Simulation summary

Formula & Space group & Case & Theory & Average nearest-neighbor outward relaxation at the defect site [Å] & max. displacement of host atoms [Å] \\
\hline
Ga2TeSe & P3m1 & neutral V_Te defect (site 2 of 2), 32-atom supercell & PBE+D3(BJ) & -0.277 & 0.291 \\
SiGe & Pmm2 & neutral V_Si defect (site 3 of 4), 24-atom supercell & DFT (LDA) & -0.521 & 1.566 \\